Computed values

## a-SiO2 with a surface OH coverage of 4.1 per nm², reaction [C2H3O2]* + HfCp(NMe2)3 → NMe2* + [C2H3O2]Hf(C5H5)(NMe2)2 (HfCp(NMe2)3 = (cyclopentadienyl)tris(dimethylamido)hafnium) at a full inhibitor layer of acetic acid (bound by AcOH + OH* → C2H3O2* + H2O; 3.4 per nm²), less one molecule per cell,, slab cell with a surface area of 1.45 nm²
r²SCAN+rVV10 results
remark: not checked against measurements; an unconfirmed saddle; one patch of a glass that a learned potential made; the slab has a lower form
ΔE_TS (vs. separated reactants): 0.16 eV
ΔE‡ (from the adsorbed state): 1.08 eV